Computed values

Task: estimate the PBEsol result for Ni3In (P63/mmc) (-2.4% uniaxial strain along [1-100], other dimensions held) (remark: without LO-TO splitting).
Answer: highest zone-center phonon frequency 283 cm-1

Q: What does r2SCAN give for LaZn3Si (I4mm)?
A: The phonon-limited resistivity at 300 K is 23.9 μΩ cm.